* Mg8AuAl2 (space group Immm), neutral Au vacancy (V_{Au}), relative to the pure elements, supercell of 44 atoms: vdW-DF-cx (remark: doubtful: it includes the strain energy of another functional's geometry) formation energy 1.80 eV